The (10-11) facet of BaSi2 (barium silicide) in No. 191 (film 14.5 angstroms in thickness) was studied in r²SCAN (remark: doubtful: the reference from which the result counts may be unsound), where its E_surf equals 0.4 J/m2. Within PET-OMat-S (machine-learned potential), MgCN2 (11-20) in No. 166 (film 6.5 angstroms in thickness) is found to have an E_surf of 0.6 J/m2. The (1 1 0) facet of NaTaN2 (sodium tantalum nitride) in No. 122 (film 3.8 angstroms in thickness) was studied in LDA (remark: doubtful: it includes the strain energy of another functional's geometry), where its E_surf equals 2.0 J/m2. Within PBEsol, the (010) surface of RuSbAs in P21/c (9.6 Å film) is found to have an E_surf of 1.4 J/m2. The (0 1 0) facet of FrZnI3 (francium zinc iodide) in No. 36 (film 14.7 angstroms in thickness) was studied in PBEsol, where its E_surf equals 0.1 J/m2. Within HSE06, Y5GeTe4 (0 0 1) in No. 87 (film 12.0 angstroms in thickness) (remark: doubtful: it includes the strain energy of another functional's geometry) is found to have an E_surf of 0.5 J/m2. Within r²SCAN, the (100) surface of TlAuI6 in C2/m (14.7 Å film) is found to have an E_surf of 0.2 J/m2. The (0 0 1) facet of ScMnGe (scandium manganese germanide) in No. 139 (film 13.4 angstroms in thickness) was studied in LDA (remark: doubtful: it includes the strain energy of another functional's geometry), where its E_surf equals 1.0 J/m2.